Calculated properties

HISS gives Ni on the Ti site (Ni_Ti) in rutile TiO2 (spin state with total moment 2 μB for defect charge +2 and 1 μB for defect charge +1) (remark: the same atoms are lower as another defect; the spin is unsure; one charge is never the lowest (negative U); depends on the cell's size; the host also self-traps holes; such barriers missed their lab check, and real ones can be far lower) a classical barrier for hole capture at charge state +1 (configuration-coordinate diagram) of 0.03 eV and a Marcus hole-capture barrier, q = +1 of 0.02 eV.
DD-r²SCAN predicts that Mo on the Ga site (Mo_Ga) in GaAs (spin state with total moment 2 μB for defect charge +1 and 1 μB for defect charge 0) (remark: the spin is unsure; such barriers missed their lab check, and real ones can be far lower) has an electron capture barrier Eb (classical, CCD, initial charge state q = +1) of 0.52 eV, an Eb (Marcus), electron capture, q = +1 of 0.55 eV and a Marcus hole-capture barrier, q = 0 of 2.30 eV.
r2SCAN gives C on O's site next to Si on Hf's site in monoclinic HfO2 [P21/c] (on the O site with 4 Hf neighbours at a mean 2.20 Å, net spin 1 μB at charge -1 and 0 μB at charge -2) (remark: one charge is never the lowest (negative U); such barriers missed their lab check, and real ones can be far lower) an electron capture barrier Eb (classical, CCD, initial charge state q = -1) of 0.22 eV and an Eb (Marcus), electron capture, q = -1 of 0.21 eV.
HISS gives Pb on the Zr site (Pb_Zr) in monoclinic ZrO2 (spin state with total moment 0 μB for defect charge 0 and 1 μB for defect charge -1) (remark: one charge is never the lowest (negative U); such barriers missed their lab check, and real ones can be far lower) an electron capture barrier Eb (classical, CCD, initial charge state q = 0) of 0.21 eV and an Eb (Marcus), electron capture, q = 0 of 0.18 eV.
r2SCAN predicts that the vacancy–Al complex (V_C–Al_Si) in 4H-SiC (on a hexagonal C lattice site and a quasi-cubic Si lattice site, total spin moment 1 μB in the 0 charge state and 0 μB in the -1 charge state) (remark: the spin is unsure; from an extrapolated curve; such barriers missed their lab check, and real ones can be far lower) has a classical barrier for hole capture at charge state -1 (configuration-coordinate diagram) of 1.34 eV.
DD-r²SCAN gives Cd on Ga's site next to a vacancy of Ga in wurtzite GaN [P63mc] (net spin 2 μB at charge -2 and 1 μB at charge -3) (remark: the pair isn't bound at some charges; from an extrapolated curve; such barriers missed their lab check, and real ones can be far lower) a classical barrier for hole capture at charge state -3 (configuration-coordinate diagram) of 1.92 eV.
HSE06 predicts that N on O's site next to Sn on In's site in InGaZnO4 [P2/m] (with its cations ordered, on the In site with 6 O neighbours at a mean 2.19 Å and the O site with 1 Ga + 3 In neighbours at a mean 2.15 Å, net spin 1 μB at charge +3 and 2 μB at charge +2, in a metastable form at charge +2) (remark: it has rearranged away from the named sites; one charge is never the lowest (negative U); the pair isn't bound at some charges; one vibration describes it poorly; from an extrapolated curve; such barriers missed their lab check, and real ones can be far lower) has an electron capture barrier Eb (classical, CCD, initial charge state q = +3) of 0.18 eV, an Eb (Marcus), electron capture, q = +3 of 0.16 eV and a Marcus hole-capture barrier, q = +2 of 0.53 eV.
r2SCAN predicts that Mn on the Sn site (Mn_Sn) in rutile SnO2 [P4_2/mnm, no. 136] (spin state with total moment 3 μB for defect charge 0 and 4 μB for defect charge -1) (remark: one charge would lose its carrier to a band; such barriers missed their lab check, and real ones can be far lower) has an electron capture barrier Eb (classical, CCD, initial charge state q = 0) of 0.46 eV and a classical barrier for hole capture at charge state -1 (configuration-coordinate diagram) of 0.41 eV.
HISS predicts that the vacancy–In complex (V_O–In_Zn) in ZnO (μ_tot(q = +3) = 0 μB, μ_tot(q = +2) = 1 μB, q = +2 in a metastable atomic configuration) (remark: one charge is never the lowest (negative U); the pair isn't bound at some charges; one vibration describes it poorly; from an extrapolated curve; such barriers missed their lab check, and real ones can be far lower) has an electron capture barrier Eb (classical, CCD, initial charge state q = +3) of 0.15 eV, an Eb (Marcus), electron capture, q = +3 of 0.02 eV and a Marcus hole-capture barrier, q = +2 of 0.00 eV.
HSE06 predicts that Tc on Mg's site in MgO [Fm-3m] (net spin 1 μB at charge 0 and 0 μB at charge -1) (remark: the carrier changes its orbital on the way; such barriers missed their lab check, and real ones can be far lower) has an electron capture barrier Eb (classical, CCD, initial charge state q = 0) of 0.00 eV and an Eb (Marcus), electron capture, q = 0 of 0.00 eV.
r2SCAN gives Na on the Ga site (Na_Ga) in β-Ga2O3 [C2/m, no. 12] (Ga site surrounded by 6 O atoms averaging 2.00 Å away, m_tot(q = +2) = 2 μB, m_tot(q = +1) = 1 μB) (remark: one charge would lose its carrier to a band; from an extrapolated curve; such barriers missed their lab check, and real ones can be far lower) an electron capture barrier Eb (classical, CCD, initial charge state q = +2) of 1.62 eV.
HISS gives Cu on the Si site (Cu_Si) in Si2N2O [Cmc2_1, no. 36] (spin state with total moment 3 μB for defect charge 0 and 2 μB for defect charge -1) (remark: a real capture probably passes through an excited state; from an extrapolated curve; such barriers missed their lab check, and real ones can be far lower) a classical barrier for hole capture at charge state -1 (configuration-coordinate diagram) of 0.20 eV.
HSE06 gives Ge on Si's site next to a vacancy of O in α-quartz SiO2 [P3221] (net spin 0 μB at charge 0 and 1 μB at charge -1) (remark: the same atoms are lower as another defect; from an extrapolated curve; such barriers missed their lab check, and real ones can be far lower) an electron capture barrier Eb (classical, CCD, initial charge state q = 0) of 0.18 eV and an Eb (Marcus), electron capture, q = 0 of 0.16 eV.
HISS predicts that Mn on the Hf site (Mn_Hf) in HfSiO4 [I4_1/amd, no. 141] (spin state with total moment 5 μB for defect charge +2 and 4 μB for defect charge +1) (remark: the spin is unsure; one vibration describes it poorly; the carrier changes its orbital on the way; from an extrapolated curve; such barriers missed their lab check, and real ones can be far lower) has a classical barrier for hole capture at charge state +1 (configuration-coordinate diagram) of 0.20 eV and a Marcus hole-capture barrier, q = +1 of 0.17 eV.
HSE06 gives Cu on Y's site in cubic Y2O3 [Ia-3] (on the Y site with 6 O neighbours at a mean 2.28 Å, net spin 1 μB at charge -1 and 0 μB at charge -2) (remark: it has rearranged away from the named sites; the host also self-traps holes; such barriers missed their lab check, and real ones can be far lower) a classical barrier for hole capture at charge state -2 (configuration-coordinate diagram) of 0.96 eV and a Marcus hole-capture barrier, q = -2 of 0.56 eV.
HISS predicts that the C–B complex (C_N–B_Si) in β-Si3N4 (N site surrounded by 3 Si atoms averaging 1.73 Å away, m_tot(q = 0) = 0 μB, m_tot(q = -1) = 1 μB) (remark: from an extrapolated curve; such barriers missed their lab check, and real ones can be far lower) has an electron capture barrier Eb (classical, CCD, initial charge state q = 0) of 0.05 eV.
HISS predicts that C on O's site next to interstitial H in bixbyite In2O3 [Ia-3] (net spin 1 μB at charge 0 and 0 μB at charge -1) (remark: one charge is never the lowest (negative U); the carrier changes its orbital on the way; the host also self-traps holes; from an extrapolated curve; such barriers missed their lab check, and real ones can be far lower) has a classical barrier for hole capture at charge state -1 (configuration-coordinate diagram) of 1.59 eV.
r2SCAN predicts that Ni on the La site (Ni_La) in hexagonal La2O3 (μ_tot(q = -1) = 2 μB, μ_tot(q = -2) = 1 μB, q = -1 in a metastable atomic configuration) (remark: it has rearranged away from the named sites; the host also self-traps holes; such barriers missed their lab check, and real ones can be far lower) has a classical barrier for hole capture at charge state -2 (configuration-coordinate diagram) of 0.60 eV and a Marcus hole-capture barrier, q = -2 of 0.49 eV.
DD-r²SCAN predicts that Mg on the Sc site (Mg_Sc) in cubic Sc2O3 [Ia-3, no. 206] (Sc site type: 6 × O at mean 2.12 Å, spin polarization 1 μB at q = 0 and 0 μB at q = -1, metastable minimum used for q = -1) (remark: the same atoms are lower as another defect; from an extrapolated curve; such barriers missed their lab check, and real ones can be far lower) has a classical barrier for hole capture at charge state -1 (configuration-coordinate diagram) of 0.00 eV and a Marcus hole-capture barrier, q = -1 of 0.00 eV.
HSE06 gives Mo on the Ge site (Mo_Ge) in rutile GeO2 (spin state with total moment 0 μB for defect charge +2 and 1 μB for defect charge +1) (remark: such barriers missed their lab check, and real ones can be far lower) an electron capture barrier Eb (classical, CCD, initial charge state q = +2) of 0.86 eV, an Eb (Marcus), electron capture, q = +2 of 1.16 eV, a classical barrier for hole capture at charge state +1 (configuration-coordinate diagram) of 0.01 eV and a Marcus hole-capture barrier, q = +1 of 0.02 eV.
DD-r²SCAN predicts that the H–Mg complex (H_i–Mg_Al) in AlN (spin state with total moment 1 μB for defect charge +1 and 0 μB for defect charge 0) (remark: from an extrapolated curve; such barriers missed their lab check, and real ones can be far lower) has a classical barrier for hole capture at charge state 0 (configuration-coordinate diagram) of 0.01 eV and a Marcus hole-capture barrier, q = 0 of 0.02 eV.
HSE06 predicts that As on the O site (As_O) in α-Al2O3 (spin state with total moment 0 μB for defect charge +1 and 1 μB for defect charge 0) (remark: a lower electronic state was found; one vibration describes it poorly; such barriers missed their lab check, and real ones can be far lower) has an electron capture barrier Eb (classical, CCD, initial charge state q = +1) of 0.62 eV and an Eb (Marcus), electron capture, q = +1 of 0.58 eV.
DD-r²SCAN predicts that interstitial H in zinc-blende AlAs [F-43m] (net spin 0 μB at charge +1 and 1 μB at charge 0) (remark: one charge is never the lowest (negative U); one vibration describes it poorly; such barriers missed their lab check, and real ones can be far lower) has a classical barrier for hole capture at charge state 0 (configuration-coordinate diagram) of 0.00 eV.
HISS predicts that C on Ge's site next to C on Ge's site in diamond-cubic Ge [Fd-3m] (net spin 0 μB at charge 0 and 1 μB at charge -1) (remark: a lower electronic state was found; the pair isn't bound at some charges; one vibration describes it poorly; such barriers missed their lab check, and real ones can be far lower) has a classical barrier for hole capture at charge state -1 (configuration-coordinate diagram) of 0.22 eV.
DD-r²SCAN gives the Ga–B complex (Ga_Si–B_Si) in Si (spin state with total moment 0 μB for defect charge 0 and 1 μB for defect charge -1) (remark: the spin is unsure; from an extrapolated curve; such barriers missed their lab check, and real ones can be far lower) a classical barrier for hole capture at charge state -1 (configuration-coordinate diagram) of 0.01 eV.
HISS predicts that interstitial P in zinc-blende InP [F-43m] (net spin 1 μB at charge 0 and 0 μB at charge -1) (remark: such barriers missed their lab check, and real ones can be far lower) has an electron capture barrier Eb (classical, CCD, initial charge state q = 0) of 0.06 eV, an Eb (Marcus), electron capture, q = 0 of 0.02 eV and a Marcus hole-capture barrier, q = -1 of 0.88 eV.
HSE06 gives B on the Be site (B_Be) in wurtzite BeO [P6_3mc, no. 186] (spin state with total moment 0 μB for defect charge -1 and 1 μB for defect charge -2) (remark: it has rearranged away from the named sites; one charge is never the lowest (negative U); such barriers missed their lab check, and real ones can be far lower) an electron capture barrier Eb (classical, CCD, initial charge state q = -1) of 0.69 eV.
r2SCAN predicts that N on the B site (N_B) in zinc-blende BN (spin state with total moment 0 μB for defect charge 0 and 1 μB for defect charge -1) (remark: a lower electronic state was found; such barriers missed their lab check, and real ones can be far lower) has an electron capture barrier Eb (classical, CCD, initial charge state q = 0) of 0.22 eV.
DD-r²SCAN predicts that N on O's site in HfZrO4 [Pc] (on the O site with 2 Hf + 1 Zr neighbours at a mean 2.11 Å, net spin 1 μB at charge +2 and 0 μB at charge +1, in a metastable form at charge +2) (remark: the host also self-traps holes; such barriers missed their lab check, and real ones can be far lower) has a classical barrier for hole capture at charge state +1 (configuration-coordinate diagram) of 0.08 eV and a Marcus hole-capture barrier, q = +1 of 0.06 eV.